Calculated properties

| formula | space group | method | energy of formation [eV per atom] | lab value |
|---|---|---|---|---|
| cubic indium(III) phosphide | F-43m | PBEsol | -0.2 | formation enthalpy -88.7 kJ/mol, or -0.46 eV/atom (298 K) |